Computed values

crystal; system; method; remark; computed energy gap between the highest occupied and lowest unoccupied bands of the doped cell on the k-point mesh [eV]
In₂O₃ in the Ia-3 structure with 1.04% substitution of O by Se (4.8×10²⁰ cm⁻³); regularly spaced neutral dopants, constrained to the pristine r2SCAN cell, no SO coupling; LAK on r²SCAN geometries; "not checked against measurements; other states lie between the host-like edges"; 1.287